Simulation summary

Formula; System; Functional; Remark; Result
bare W(110) slab; "(cyclopentadienyl)tris(dimethylamido)hafnium adsorbed on a full inhibitor layer of hexanethiol (bound by HexSH → C6H13S* + ½ H2; 6.1 per nm²), in-plane cell area 1.48 nm²"; r2SCAN+rVV10; -; shortest distance from the molecule's Hf to an inhibitor's H 3.31 Å
hydroxyl-covered wurtzite ZnO(0001) (bridging OH coverage 5.6 nm⁻²); "tetrakis(dimethylamido)hafnium adsorbed on a full inhibitor layer of aniline (bound by aniline + OH* → C6H6N* + H2O; 4.9 per nm²), in-plane cell area 1.44 nm²"; r2SCAN+rVV10; the polar slab has an unscreened field; "shortest distance from the molecule's Hf to an inhibitor's H 3.12 Å; height of the precursor's Hf above the undisturbed layer's top heavy atom 3.8 Å; net Bader charge of the adsorbed molecule 0.01 e"
hydroxylated m-HfO2(-111) (2.3 terminal OH/nm², 2.3 bridging OH/nm²); "HfCl4 adsorbed on a full inhibitor layer of aniline (bound by aniline + OH* → C6H6N* + H2O; 4.6 per nm²), in-plane cell area 1.31 nm²"; r2SCAN+rVV10; -; "shortest distance from the molecule's Hf to an inhibitor's H 3.13 Å; height of the precursor's Hf above the undisturbed layer's top heavy atom 3.3 Å; net Bader charge of the adsorbed molecule 0.00 e"